PBEsol ΔSCF on r2SCAN+rVV10 geometries gives a Cl atom (bonded to W, and to Al of the surface; Cl-W 2.47 Å, Cl-surface Al 2.34 Å; one of 2 alike) of intact adsorbed WCl6 on clean NiAl(110) (coverage 1.08 per nm²) (remark: its lab check passed, but had no case like this; partly dissociated, with a bond stretched by over 18%; may be in another magnetic state; at best metastable, as a reacted form is lower) a Cl 2p3/2 binding energy (referenced to the Fermi level, calibrated to one measured line) of 198.82 eV.
PBEsol ΔSCF on r2SCAN+rVV10 geometries gives a Cl atom (in Cl4W; bonded to W, and to Ir of the surface; one of 3 alike) of the adsorbed product of the step WCl5 → WCl4* + Cl* on adsorbate-free Ir(111) (coverage 0.98 per nm²) (remark: its lab check passed, but had no case like this; the product may have lower forms) a Cl 2p3/2 binding energy (referenced to the Fermi level, calibrated to one measured line) of 198.74 eV.
PBEsol ΔSCF on r2SCAN+rVV10 geometries predicts that a Cl atom (in BCl2; bonded to B) of the adsorbed product of the step BCl3 → BCl2* + Cl* on adsorbate-free Al(111) (coverage 0.91 per nm²) (remark: its lab check passed, but had no case like this; the product may have lower forms) has a Cl 2p3/2 binding energy (referenced to the Fermi level, calibrated to one measured line) of 199.01 eV.
PBEsol ΔSCF on r2SCAN+rVV10 geometries predicts that a Cl atom (bonded to 2 Ga of the surface) of reacted HfCl4 (split into Cl3Hf (on F and Ga) and Cl (on Ga)) on fluorinated β-Ga2O3(010), with 2.9 terminal F and 8.7 bridging F per nm² (coverage 0.73 per nm²) (remark: its lab check passed, but had no case like this; the surface is metastable, as it has a lower form; other products may be lower) has a binding energy Eb of the chlorine 2p3/2 level with respect to the vacuum level of the surface without adsorbates (calibrated to one measured line) of 205.94 eV.
PBEsol ΔSCF on r2SCAN+rVV10 geometries predicts that a Cl atom (bonded to Cl, and to O and Hf of the surface) of intact adsorbed Cl2 on bare monoclinic HfO2(001) (coverage 0.95 per nm²) (remark: its lab check passed, but had no case like this; the surface is metastable, as it has a lower form; partly dissociated, with a bond stretched by over 18%; at best metastable, as a reacted form is lower; a bond of the surface opens; less sure, as electrons probably drifted into a level that the hole pulls down) has a binding energy Eb of the chlorine 2p3/2 level with respect to the vacuum level of the surface without adsorbates (calibrated to one measured line) of 206.47 eV.
PBEsol ΔSCF on r2SCAN+rVV10 geometries predicts that a Cl atom (in Cl3Ti; bonded to Ti, and to 2 Zr of the surface) of the adsorbed product of the step TiCl3* → TiCl2* + Cl* (earlier: TiCl4 dissociates at its bond to Cl) on bare monoclinic ZrO2(-111) (coverage 0.75 per nm²) (remark: its lab check passed, but had no case like this; the product may have lower forms) has a binding energy Eb of the chlorine 2p3/2 level with respect to the vacuum level of the surface without adsorbates (calibrated to one measured line) of 203.56 eV.
r2SCAN ΔSCF on HSE06 geometries predicts that an added Cl atom (bonded to 1 Ge at 2.22 Å and 1 Hf at 3.03 Å with an angle of 125°; 1.2 Å into the amorphous HfO2 from the interface) at a Ge dangling bond (backed by three Ge) with added Cl (charge 0; 0.2 Å into the amorphous HfO2 from the interface) in a stack of Ge(001)–HfO2 interface (remark: atoms' shifts narrowly missed their lab check; one small model of the interface; includes a wider rearrangement of the stack) has a Cl 2p3/2 BE (vs. Ge VBM, calibrated to one measured peak) of 198.89 eV.
HSE06 ΔSCF on r2SCAN+rVV10 geometries gives a Cl atom (in ClH2Si; bonded to Si) of reacted SiH2Cl2 (split into ClH2Si (on O) and Cl (on In)) on bare (111) surface of cubic bixbyite In2O3 (coverage 0.56 per nm²) (remark: its lab check passed, but had no case like this; other products may be lower) a binding energy Eb of the chlorine 2p3/2 level with respect to the vacuum level of the surface without adsorbates (calibrated to one measured line) of 205.74 eV.
PBEsol ΔSCF on r2SCAN+rVV10 geometries predicts that a Cl atom (in Cl3W; bonded to W, and to Rh of the surface) of the adsorbed product of the step WCl4* → WCl3* + Cl* (earlier: WCl5 dissociates at its bond to Cl) on adsorbate-free Rh(111) (coverage 1.01 per nm²) (remark: its lab check passed, but had no case like this; the product may have lower forms) has a Cl 2p3/2 binding energy (referenced to the Fermi level, calibrated to one measured line) of 198.86 eV.
r2SCAN ΔSCF on r2SCAN+rVV10 geometries gives a Cl atom (in C6H18ClSb2Si2; bonded to Sb) of the adsorbed product of the step O-SbCl2* + Sb(SiMe3)3 → O-SbCl(Sb(SiMe3)2)* + SiMe3Cl (earlier: SbCl3 binds at O-H and loses Cl as HCl) on α-cristobalite SiO2(101) surface with 4.9 single silanol groups per nm² (coverage 0.61 per nm²) (remark: its lab check passed, but had no case like this; the product may have lower forms; less sure, as electrons probably drifted into a level that the hole pulls down) a binding energy Eb of the chlorine 2p3/2 level with respect to the vacuum level of the surface without adsorbates (calibrated to one measured line) of 204.30 eV.
RPBE ΔSCF on r2SCAN+rVV10 geometries predicts that a Cl atom (in BCl2; bonded to B, and to Cu of the surface) of the adsorbed product of the step BCl3 → BCl2* + Cl* on adsorbate-free Cu(111) (coverage 1.14 per nm²) (remark: its lab check passed, but had no case like this; the product may have lower forms) has a Cl 2p3/2 binding energy (referenced to the Fermi level, calibrated to one measured line) of 199.11 eV.
PBEsol ΔSCF on r2SCAN+rVV10 geometries gives a Cl atom (in Cl3Hf; bonded to Hf, and to W of the surface) of the adsorbed product of the step HfCl4 → HfCl3* + Cl* on W(110), with half a layer of O in threefold hollows (2×1) (coverage 0.88 per nm²) (remark: its lab check passed, but had no case like this; the product may have lower forms) a Cl 2p3/2 binding energy (referenced to the Fermi level, calibrated to one measured line) of 199.30 eV.
HSE06 ΔSCF on r2SCAN+rVV10 geometries gives a Cl atom (bonded to Ga of the surface) of reacted SiCl4 (split into Cl3Si (on As) and Cl (on Ga)) on clean In0.5Ga0.5As(110) (coverage 0.69 per nm²) (remark: its lab check passed, but had no case like this; the alloy is an ordered stand-in; other products may be lower) a binding energy Eb of the chlorine 2p3/2 level with respect to the vacuum level of the surface without adsorbates (calibrated to one measured line) of 202.73 eV.
PBEsol ΔSCF on r2SCAN+rVV10 geometries predicts that a Cl atom (bonded to B; accepting 2 H bonds from N; one of 3 alike) of intact adsorbed BCl3 on NH/TiN(111) (1 ML, bulk-continuation N sites) (coverage 1.08 per nm²) (remark: its lab check passed, but had no case like this; an idealized termination) has a Cl 2p3/2 binding energy (referenced to the Fermi level, calibrated to one measured line) of 199.11 eV.
HSE06 ΔSCF on r2SCAN+rVV10 geometries gives a Cl atom (in Cl3Ga; bonded to Ga; accepting an H bond from O; one of 6 alike) of reacted Ga2Cl6 (split into 2 × Cl3Ga (on O)) on α-Al2O3 (0001) (hydroxylated, bridging OH: 15.3 nm⁻²) (coverage 0.73 per nm²) (remark: its lab check passed, but had no case like this; other products may be lower) a binding energy Eb of the chlorine 2p3/2 level with respect to the vacuum level of the surface without adsorbates (calibrated to one measured line) of 203.19 eV.
HSE06 ΔSCF on r2SCAN+rVV10 geometries predicts that a Cl atom (in AlCl; bonded to Al; accepting an H bond from O) of the adsorbed product of the step O-H* + O-AlMeCl* → (O)2AlCl* + CH4 (earlier: AlMe2Cl monomer binds at O-H and loses Me as CH4) on amorphous InGaZnO4 with 6.9 OH per nm² (coverage 0.86 per nm²) (remark: its lab check passed, but had no case like this; one small patch, and a learned potential made the glass; the surface is metastable, as it has a lower form; the product may have lower forms) has a binding energy Eb of the chlorine 2p3/2 level with respect to the vacuum level of the surface without adsorbates (calibrated to one measured line) of 203.36 eV.
HSE06 ΔSCF predicts that an added Cl atom (bonded to 1 Ga at 2.19 Å and 1 Al at 2.58 Å with an angle of 138°; 0.9 Å into the amorphous Al2SiO5 from the interface at the Ga face (0001) of GaN) at a Ga dangling bond (backed by three N) with added Cl (charge 0; 0.1 Å into the GaN from the interface at the Ga face (0001) of GaN) in a stack of Al2SiO5 layer on the (0001) surface of GaN (remark: atoms' shifts narrowly missed their lab check; one small model of the interface; includes a wider rearrangement of the stack) has a Cl 2p3/2 BE referenced to the GaN VBM (calibrated to a single experimental peak) of 196.61 eV.
r2SCAN ΔSCF on r2SCAN+rVV10 geometries predicts that a Cl atom (bonded to In of the surface) of reacted SiCl4 (split into Cl3Si (on P) and Cl (on In)) on bare InP(110) (coverage 0.68 per nm²) (remark: its lab check passed, but had no case like this; other products may be lower) has a binding energy Eb of the chlorine 2p3/2 level with respect to the vacuum level of the surface without adsorbates (calibrated to one measured line) of 202.56 eV.
HSE06 ΔSCF on r2SCAN+rVV10 geometries predicts that a Cl atom (in Cl2P; bonded to P; one of 2 alike) of reacted PCl3 (split into Cl2P (on Ge) and Cl (on Ge)) on bare Ge(100), with buckled dimers (p(2×2)) (coverage 0.78 per nm²) (remark: its lab check passed, but had no case like this; other products may be lower; less sure, as electrons probably drifted into a level that the hole pulls down) has a binding energy Eb of the chlorine 2p3/2 level with respect to the vacuum level of the surface without adsorbates (calibrated to one measured line) of 204.17 eV.
r2SCAN ΔSCF on r2SCAN+rVV10 geometries predicts that a Cl atom (in Cl3Ti; bonded to Ti; one of 3 alike) of the adsorbed product of the step Si-H* + TiCl4 → Si-TiCl3* + HCl on Si0.5Ge0.5(100)-(2×1), with one H on each dimer atom (coverage 0.82 per nm²) (remark: its lab check passed, but had no case like this; one random arrangement of the alloy; the product may have lower forms; less sure, as electrons probably drifted into a level that the hole pulls down) has a binding energy Eb of the chlorine 2p3/2 level with respect to the vacuum level of the surface without adsorbates (calibrated to one measured line) of 203.83 eV.
HSE06 ΔSCF on r2SCAN+rVV10 geometries predicts that a Cl atom (bonded to Si, and to Ga of the surface; Cl-Si 2.48 Å, Cl-surface Ga 2.31 Å) of intact adsorbed Si2Cl6 on bare GaN(10-10) (coverage 1.01 per nm²) (remark: its lab check passed, but had no case like this; partly dissociated, with a bond stretched by over 18%; at best metastable, as a reacted form is lower) has a binding energy Eb of the chlorine 2p3/2 level with respect to the vacuum level of the surface without adsorbates (calibrated to one measured line) of 203.97 eV.
PBEsol ΔSCF on r2SCAN+rVV10 geometries gives a Cl atom (in Cl3Zr; bonded to Zr; accepting an H bond from O; one of 3 alike) of the adsorbed product of the step O-H* + ZrCl4 → O-ZrCl3* + HCl on hydroxylated hexagonal (wurtzite) ZnO(10-10) with terminal OH at 3.0, bridging OH at 3.0 and H2O at 3.0 per nm² (coverage 0.75 per nm²) (remark: its lab check passed, but had no case like this; the product may have lower forms) a binding energy Eb of the chlorine 2p3/2 level with respect to the vacuum level of the surface without adsorbates (calibrated to one measured line) of 202.98 eV.
HSE06 ΔSCF on r2SCAN+rVV10 geometries gives a Cl atom (bonded to Zr; one of 4 alike) of intact adsorbed ZrCl4 on AlN(10-10) with one NH2 on each surface Al atom and one H on each surface N atom (coverage 1.08 per nm²) (remark: its lab check passed, but had no case like this) a binding energy Eb of the chlorine 2p3/2 level with respect to the vacuum level of the surface without adsorbates (calibrated to one measured line) of 202.49 eV.
RPBE ΔSCF on r2SCAN+rVV10 geometries gives a Cl atom (in ClMoO2; bonded to Mo) of the adsorbed product of the step MoO2Cl2 → MoO2Cl* + Cl* on adsorbate-free Co(0001) (coverage 1.19 per nm²) (remark: its lab check passed, but had no case like this; the product may have lower forms) a Cl 2p3/2 binding energy (referenced to the Fermi level, calibrated to one measured line) of 198.52 eV.